Formula, Case, Method, Remark, Result
"SiO2 (amorphous, OH surface density 4.1/nm²)", "etch step (*O)SiF3 + HF(g) + MeOH(g) → *OH + CH3OH(g) + SiF4(g) (HF breaking the last Si-O back bond, with MeOH as the proton's relay; once the site has reacted with 2 HF), at the silicon atom originally bound to fluorine at 1.56, 1.57 and 1.57 Å and to oxygen at 1.60 Å, with the 1.60 Å bond being cleaved, 1.45 nm² slab model", HSE06-D3(BJ)//r2SCAN+rVV10, "not checked against measurements; a better way to the gas may need less; one patch of a glass that a learned potential made; one site of one small amorphous model; the surface is metastable, as it has a lower form", combined desorption energy of the two volatile products 0.99 eV
"SiF4/hydroxylated m-HfO2(001), bridging OH density 7.6 nm⁻²", "coverage 0.95 × 10¹⁴ cm⁻², molecular state", r2SCAN+rVV10, -, "adsorption-induced deformation energy of the surface 0.81 eV; adsorbate deformation energy 3.23 eV; adsorbate-slab interaction energy, excluding deformation energies -5.57 eV; adsorption energy contribution from nonlocal vdW correlation -0.33 eV; ΔZPE of adsorption 0.03 eV; largest harmonic wavenumber of the adsorbed species 948 1/cm"